Simulation summary

La4NiIr3 (Pmm2)
functional: r2SCAN meta-GGA
ε″ (interband, 3 eV): 16
ε″ (interband, 5 eV): 8.4

ZrGeSi (Cmcm)
functional: r2SCAN meta-GGA
ε″ (interband, 0.5 eV): 58
ε″ (interband, 0.75 eV): 42
ε″ (interband, 1 eV): 33
ε″ (interband, 1.25 eV): 29
ε″ (interband, 1.5 eV): 27
ε″ (interband, 2 eV): 30

Sc2CH2 (P-3m1)
functional: r2SCAN meta-GGA
ε″ (interband, 0.5 eV): 0.00
ε″ (interband, 0.75 eV): 0.00
ε″ (interband, 1 eV): 0.15
ε″ (interband, 1.25 eV): 2.3
ε″ (interband, 1.5 eV): 7.6
ε″ (interband, 2 eV): 8.4

LaTiAsO (P4/nmm)
functional: r2SCAN meta-GGA
ε″ (interband, 0.5 eV): 13
ε″ (interband, 0.75 eV): 4.9
ε″ (interband, 1 eV): 0.88
ε″ (interband, 1.25 eV): 2.5
ε″ (interband, 1.5 eV): 3.3
ε″ (interband, 2 eV): 2.7

ordered Zr0.75Ti0.25Au (P4mm)
functional: r2SCAN meta-GGA
ε″ (interband, 0.5 eV): 8.8
ε″ (interband, 0.75 eV): 19
ε″ (interband, 1 eV): 32
ε″ (interband, 1.25 eV): 30
ε″ (interband, 1.5 eV): 24
ε″ (interband, 2 eV): 25

Hf2Ge (I4/mcm)
functional: r2SCAN meta-GGA
ε″ (interband, 3 eV): 15
ε″ (interband, 5 eV): 9.5

Ca2Pd6As3 (P-62m)
functional: r2SCAN meta-GGA
ε″ (interband, 0.5 eV): 38
ε″ (interband, 0.75 eV): 40
ε″ (interband, 1 eV): 25
ε″ (interband, 1.25 eV): 32
ε″ (interband, 1.5 eV): 26
ε″ (interband, 2 eV): 17

LaY2Mg3Ir2Pt (Amm2)
functional: r2SCAN meta-GGA
ε″ (interband, 0.5 eV): 65
ε″ (interband, 0.75 eV): 53
ε″ (interband, 1 eV): 42
ε″ (interband, 1.25 eV): 34
ε″ (interband, 1.5 eV): 26
ε″ (interband, 2 eV): 20

Y4CuAg (P4/mmm)
functional: r2SCAN meta-GGA
ε″ (interband, 3 eV): 8.2
ε″ (interband, 5 eV): 5.5

VCo (Pm-3m)
functional: r2SCAN meta-GGA
ε″ (interband, 0.5 eV): 56
ε″ (interband, 0.75 eV): 29
ε″ (interband, 1 eV): 22
ε″ (interband, 1.25 eV): 15
ε″ (interband, 1.5 eV): 17
ε″ (interband, 2 eV): 32

Hf2InP (R3m)
functional: r2SCAN meta-GGA
ε″ (interband, 0.5 eV): 30
ε″ (interband, 0.75 eV): 27
ε″ (interband, 1 eV): 27
ε″ (interband, 1.25 eV): 25
ε″ (interband, 1.5 eV): 22
ε″ (interband, 2 eV): 19

LaNb6Sn5 (R-3m)
functional: r2SCAN meta-GGA
ε″ (interband, 3 eV): 17
ε″ (interband, 5 eV): 13

RuPt (Pmmn)
functional: r2SCAN meta-GGA
ε″ (interband, 3 eV): 17
ε″ (interband, 5 eV): 5.0

ScTiRuIr (F-43m)
functional: r2SCAN meta-GGA
ε″ (interband, 0.5 eV): 68
ε″ (interband, 0.75 eV): 43
ε″ (interband, 1 eV): 36
ε″ (interband, 1.25 eV): 35
ε″ (interband, 1.5 eV): 44
ε″ (interband, 2 eV): 23

Zr2Pt2Al (P4/mbm)
functional: r2SCAN meta-GGA
ε″ (interband, 0.5 eV): 58
ε″ (interband, 0.75 eV): 31
ε″ (interband, 1 eV): 47
ε″ (interband, 1.25 eV): 32
ε″ (interband, 1.5 eV): 26
ε″ (interband, 2 eV): 18

SrMgCu (C2/m)
functional: r2SCAN meta-GGA
ε″ (interband, 3 eV): 5.0
ε″ (interband, 5 eV): 2.3